AlGa6InS2Te6 (space group Cm, monoclinic) | HSE06+D3 | InGa3Te3S–AlGa3Te3S mixing energy (P3m1 endmembers as reference) -7.732 meV atom⁻¹